At the M06-SX level, Pb2Te3 in C2/c shows a calculated bandgap of 0.83 eV.
At the DFT-LDA level, Sb4TeSe3I4 in No. 156 (remark: without LO-TO splitting) shows a highest phonon wavenumber at q = 0 (without LO–TO splitting) of 197 cm^-1.
According to MACE-MPA-0 (machine-learned potential), intermetallic Ni7Cd in No. 225 has a polycrystalline longitudinal elastic wave velocity vl of 5.513 km/s, a vt (polycrystal) of 2.925 km/s and a Debye temperature from elastic constants of 425.6 K.
According to DSH+SOC, antifluorite rubidium oxide (at 2 GPa) has a calculated minimum vertical band gap of 5.345 eV.